Simulation summary

* (10-10) Al6 Au3 Sr2 surface (space group P-62m), 6.9 Å film: SG4 (remark: doubtful) DOS near E<sub>F</sub> (about ±0.2 eV) 0.598 states/eV per atom
* (100) Pt3 Ti1 surface (space group I4/mmm), 9.7 Å film: DFT-r2SCAN DOS near E<sub>F</sub> (about ±0.2 eV) 0.751 states/eV per atom
* BaSrPdAg (space group F-43m), (110) surface, 10.8 Å film: DFT-r2SCAN (remark: doubtful) DOS near E<sub>F</sub> (about ±0.2 eV) 0.682 states/eV per atom
* Au3 In3 Sn2, (110)-oriented film, about 10 Å thick ({110} on the underlying tetragonal axes), with Sb for the outermost In: OFR2 DOS near E<sub>F</sub> (about ±0.2 eV) 0.390 states/eV per atom
* Co2ZnGe (space group P4/mmm), (110) surface, 4.0 Å film: DFT-HSE06 DOS near E<sub>F</sub> (about ±0.2 eV) 0.281 states/eV per atom, spin polarization ratio near the Fermi energy 14.73 %, maximum spin magnetic moment on a single atom 1.978 Bohr magnetons
* NbAu4, (0001) film, about 12 Å thick ({111} on the underlying cubic axes), with Hg for the outermost Au: DFT-r2SCAN DOS near E<sub>F</sub> (about ±0.2 eV) 0.613 states/eV per atom
* (100) C2 Cu1 U1 surface (space group P4/nmm), 5.2 Å film: DFT-r2SCAN DOS near E<sub>F</sub> (about ±0.2 eV) 0.626 states/eV per atom, spin polarization ratio near the Fermi energy 17.82 %, maximum spin magnetic moment on a single atom 2.346 Bohr magnetons
* (110) Fe2 Mn1 Ni1 surface (space group P4mm), 3.4 Å film: DFT-PBEsol (remark: doubtful) DOS near E<sub>F</sub> (about ±0.2 eV) 1.239 states/eV per atom, spin polarization ratio near the Fermi energy -52.22 %
* PdIn2 (space group Fddd), (010) surface, 9.8 Å film: DFT-r2SCAN DOS near E<sub>F</sub> (about ±0.2 eV) 0.354 states/eV per atom
* (10-10) Al3 Rh1 Ru2 surface (space group P-3m1), 18.2 Å film: DFT-r2SCAN DOS near E<sub>F</sub> (about ±0.2 eV) 0.516 states/eV per atom
* (100) Os1 Si3 Th1 surface (space group I4mm), 12.6 Å film: r2SCAN+rVV10 DOS near E<sub>F</sub> (about ±0.2 eV) 0.406 states/eV per atom
* (110) Hf3 Ir2 Mn1 surface (space group P4/mmm), 6.9 Å film: r2SCAN+rVV10 DOS near E<sub>F</sub> (about ±0.2 eV) 0.526 states/eV per atom, spin polarization ratio near the Fermi energy -19.15 %, maximum spin magnetic moment on a single atom 3.999 Bohr magnetons
* InBi2Se4 (space group R-3m), sheet, 2 layers: HSE06+D3(BJ) DOS near E<sub>F</sub> (about ±0.2 eV) 0.619 states/eV per atom
* Pt6Ge3Si (space group Amm2), (010) surface, 5.2 Å film: HSE03 DOS near E<sub>F</sub> (about ±0.2 eV) 0.319 states/eV per atom
* (001) Au2 Ge4 Y3 surface (space group C2/m), 16.0 Å film: DFT-PBEsol DOS near E<sub>F</sub> (about ±0.2 eV) 0.378 states/eV per atom
* (110) Cu1 La1 Mg1 Zn1 surface (space group F-43m), 7.3 Å film: MS-PBEl DOS near E<sub>F</sub> (about ±0.2 eV) 0.845 states/eV per atom
* GdTe<sub>2</sub> (gadolinium ditelluride) (space group P4/nmm): HISS (remark: doubtful) DOS near E<sub>F</sub> (about ±0.2 eV) 0.140 states/eV per atom
* WAg (space group Cmme), (100) surface, 4.7 Å film: DFT-HSE06 DOS near E<sub>F</sub> (about ±0.2 eV) 0.520 states/eV per atom
* (11-20) Hg2 La1 surface (space group P6/mmm), 12.5 Å film: DFT-r2SCAN DOS near E<sub>F</sub> (about ±0.2 eV) 0.847 states/eV per atom
* (100) Ag2 Al2 Ba1 surface (space group P4/nmm), 6.9 Å film: WC DOS near E<sub>F</sub> (about ±0.2 eV) 0.644 states/eV per atom
* MgLaSn (space group P4/nmm): optB88-vdW DOS near E<sub>F</sub> (about ±0.2 eV) 1.084 states/eV per atom
* Sc5In2Al (space group I4/mmm): DFT-r2SCAN DOS near E<sub>F</sub> (about ±0.2 eV) 1.097 states/eV per atom
* Cu3 Ni1, (001)-oriented film, about 13 Å thick ({10-10} on the underlying hexagonal axes), with Ag for the outermost Cu: DFT-r2SCAN DOS near E<sub>F</sub> (about ±0.2 eV) 0.415 states/eV per atom
* Ge1 Ti2 (space group P-62m): DFT-HSE06 DOS near E<sub>F</sub> (about ±0.2 eV) 0.435 states/eV per atom
* Ga2 V1 Zn1 (space group I-4m2): DFT-r2SCAN DOS near E<sub>F</sub> (about ±0.2 eV) 0.434 states/eV per atom, average v<sub>F</sub> 4.236 10⁵ m/s
* (11-20) Au1 La1 Sn1 surface (space group P6<sub>3</sub>mc), 7.1 Å film: DFT-HSE06 DOS near E<sub>F</sub> (about ±0.2 eV) 0.479 states/eV per atom
* (100) Pt1 Se4 Y5 surface (space group I4/mmm), 6.0 Å film: DFT-r2SCAN (remark: doubtful) DOS near E<sub>F</sub> (about ±0.2 eV) 0.653 states/eV per atom
* (111) L12 ScRh<sub>3</sub> surface, 4.5 Å film: OFR2 DOS near E<sub>F</sub> (about ±0.2 eV) 1.691 states/eV per atom
* (101) Rh3 Si1 surface (space group I4/mcm), 8.6 Å film: DFT-r2SCAN DOS near E<sub>F</sub> (about ±0.2 eV) 0.873 states/eV per atom
* (110) Al4 Sc1 Y3 surface (space group P4/mmm), 12.4 Å film: DFT-r2SCAN DOS near E<sub>F</sub> (about ±0.2 eV) 0.495 states/eV per atom
* Co1 Cu3 Ti4 (space group I4mm): DFT-r2SCAN DOS near E<sub>F</sub> (about ±0.2 eV) 0.787 states/eV per atom
* Mo2SiGe3 (space group Cm), (010) surface, 9.8 Å film: r2SCAN+D3(BJ) DOS near E<sub>F</sub> (about ±0.2 eV) 0.534 states/eV per atom